- reaction Ir(hfac)(CO)2* → Ir(CO)2* + hfac* on Ir(211) precovered with 2.2 Si per nm², 1.82 nm² cell, hfac: hexafluoroacetylacetonate: r2SCAN+rVV10//rev-vdW-DF2 (remark: the same calculation in rev-vdW-DF2 missed its lab check on clean surfaces' barriers; the barrier may be too high, as the path starts above the reactants' lowest state; the saddle has no imaginary mode on a rigid slab) activation barrier relative to the adsorbed reactant 0.72 eV, E_TS relative to the gas-phase reactant -3.45 eV
- SiH4* → SiH3* + H* on the Si-terminated tetragonal MoSi2(112) surface with 9.7 CO/nm² preadsorbed, periodic surface cell of 1.24 square nanometres: rev-vdW-DF2 (remark: this method missed its lab check on clean surfaces' barriers; the surface itself rearranges; an adsorbed state may be short-lived; the layer has a lower arrangement that the search missed; may include a further rebuilding of the surface; the top lies below the separated reactants or products) activation barrier relative to the adsorbed reactant 1.02 eV
- reaction Pt(CH3)2(CO)2* → Pt(CH3)2(CO)* + CO* on Si-terminated PtSi(011) (axes b < a < c) precovered with 5.7 Cl per nm², periodic surface cell of 1.58 square nanometres: optB88-vdW//rev-vdW-DF2 (remark: the same calculation in rev-vdW-DF2 missed its lab check on clean surfaces' barriers; the surface itself rearranges) activation barrier relative to the adsorbed reactant 1.20 eV
- surface decomposition of N,N′-dimethylacetamidinate (Me-amd*) to CH3NC(CH3)NCH2* + H* on Co/Si-terminated CoSi2(110), Me-amd: N,N'-dimethylacetamidinate: rev-vdW-DF2 (remark: this method missed its lab check) activation barrier relative to the adsorbed reactant 0.96 eV
- Hf(NH)Cl(ads) → HfCl(ads) + NH(ads) on mixed-terminated (Hf/N) HfN(100): r2SCAN+rVV10//rev-vdW-DF2 (remark: the same calculation in rev-vdW-DF2 missed its lab check) activation barrier relative to the adsorbed reactant 2.68 eV
- splitting of surface-bound N2O into surface-bound NO and one nitrogen adatom on ruthenium (0001) precovered with methylcyclopentadienyl at an areal density of 1.9 nm⁻², periodic surface cell of 1.59 square nanometres: optB88-vdW//rev-vdW-DF2 (remark: the same calculation in rev-vdW-DF2 missed its lab check on clean surfaces' barriers) activation barrier relative to the adsorbed reactant 0.14 eV, reverse activation energy relative to the separately adsorbed products 2.31 eV, E_TS relative to the gas-phase reactant -1.26 eV
- the reaction Ru(acac)2(CO)2* → Ru(CH3C(O)CC(CH3)O)(acac)(CO)2* + H* on Al-terminated RuAl(100) precovered with 1.9 CH3CH(CH2)CH3 per nm², 1.61 nm² cell, acac: acetylacetonate: RPBE//rev-vdW-DF2 activation barrier relative to the adsorbed reactant 0.95 eV, change in transition-state energy from the clean surface, with both energies relative to the gas 0.54 eV
- AlF2I* → AlF2* + I* on the Al-terminated NiAl(100) surface: r2SCAN+rVV10//rev-vdW-DF2 (remark: the same calculation in rev-vdW-DF2 missed its lab check) activation barrier relative to the adsorbed reactant 0.14 eV, E_TS relative to the gas-phase reactant -3.02 eV
- the reaction MoO2F2* → MoOF2* + O* on Mo(110) precovered with 14.3 Zn per nm², 1.12 nm² cell: optB88-vdW//rev-vdW-DF2 (remark: the same calculation in rev-vdW-DF2 missed its lab check on clean surfaces' barriers; the barrier may be too high, as the path starts above the reactants' lowest state) activation barrier relative to the adsorbed reactant 1.44 eV, E_TS relative to the gas-phase reactant 0.20 eV
- reaction Rh(acac)(cod)* → Rh(cod)* + acac* on Rh(211) precovered with 7.9 NH per nm², 1.78 nm² cell, acac: acetylacetonate, cod: 1,5-cyclooctadiene: optB88-vdW//rev-vdW-DF2 (remark: the same calculation in rev-vdW-DF2 missed its lab check on clean surfaces' barriers) activation barrier relative to the adsorbed reactant 0.98 eV
- CH3CH2CH2N(CH3)CH3(ads) → CH3CHCH2N(CH3)CH3(ads) + H(ads) on Al/Cu-terminated θ-CuAl2(101): r2SCAN+rVV10//rev-vdW-DF2 (remark: the same calculation in rev-vdW-DF2 missed its lab check) activation barrier relative to the adsorbed reactant 1.48 eV, E_TS relative to the gas-phase reactant 0.09 eV
- reaction Ni(CH2CHCH2)2* → Ni(CH2CHCH2)* + CH2CHCH2* on Ni-terminated δ-Ni2Si(100) (axes b < a < c) precovered with 2.9 CH2CHCH2 per nm², periodic surface cell of 1.05 square nanometres: r2SCAN+rVV10//rev-vdW-DF2 (remark: the same calculation in rev-vdW-DF2 missed its lab check on clean surfaces' barriers; the saddle has no imaginary mode on a rigid slab) activation barrier relative to the adsorbed reactant 0.72 eV, E_TS relative to the gas-phase reactant -0.29 eV, change in transition-state energy from the clean surface, with both energies relative to the gas 2.75 eV